Simulation summary

Formula, Symmetry, Case, Theory, Result
HfWC, -, "(11-20) slab, roughly 8 Å in thickness, outermost Hf sites occupied by Zr", GGA-PBE, mean distance to the nearest neighbour 2.116 Å; height between the outermost atoms 6.464 Å; distance from a replaced site to the nearest atom of the rest of the film 2.202 Å
rhombohedral Si3C(11-20) surface, "R3m, #160", thickness t = 8.2 Å, GGA-PBEsol, mean distance to the nearest neighbour 1.995 Å; distance between the film's outermost nuclei 7.999 Å; shortest distance between two atoms 1.823 Å